Calculated properties

AuPdZr4 (P4/mmm), neutral gold-on-zirconium antisite defect (Au_Zr) (14-fold site), 24-atom cell, from the pure elements; PBEsol; defect formation energy 0.39 eV
Cd7HgS7Se (Cm), neutral Cd interstitial, 32-atom cell, from the pure elements; LDA (remark: doubtful: it includes the strain energy of another functional's geometry); defect formation energy 0.72 eV
BaCoFeP2 (I-4m2), neutral iron-on-cobalt antisite defect (Fe_Co), 25-atom cell, from the pure elements; SevenNet-l3i5 (machine-learned potential); defect formation energy -0.15 eV
Ag8Pd (I4/mmm), neutral silver interstitial (Ag_i), 27-atom cell, Pd-rich; HSE06 (remark: doubtful: it includes the strain energy of another functional's geometry); defect formation energy 5.13 eV